Computed values

## IrNiO$_6$Sb (space group P4$_2$nm, No. 102), 300 K
r²SCAN+U results
Λ$_{median}$ of heat-carrying phonons: 120 nm
median phonon group velocity (heat-carrying modes): 3.4 km/s
median heat-carrier lifetime: 30 ps

## BaMnSiSe4 (space group P21/m), at 300 K
r²SCAN+rVV10 results
Λ$_{median}$ of heat-carrying phonons: 9.2 nm
median phonon group velocity (heat-carrying modes): 1.8 km/s
median heat-carrier lifetime: 4.4 ps

## F$_{12}$Fe$_2$Li$_3$Na$_3$ (space group Ia$\bar{3}$d, No. 230), 300 K
r²SCAN+U results
Λ$_{median}$ of heat-carrying phonons: 10 nm
median phonon group velocity (heat-carrying modes): 2.7 km/s
median heat-carrier lifetime: 3.8 ps

## AlAsCuO$_5$ (space group P2$_1$/c, No. 14), 600 K
r2SCAN results
Λ$_{median}$ of heat-carrying phonons: 27 nm
median phonon group velocity (heat-carrying modes): 2.7 km/s
median heat-carrier lifetime: 8.8 ps